Calculated properties

tungsten phosphide (WP) (space group P63/mmc)
functional: PBEsol
energy of formation: 0.26 eV/atom

Zr6FeGaSn (space group P-6), -1% equibiaxial strain in (0001)
functional: r2SCAN
density of states within about 0.2 eV of the Fermi level: 1.082 states/eV per atom
energy relative to the unstrained cell: 2.554 meV/atom
mean in-plane stress, positive in tension: -1.814 GPa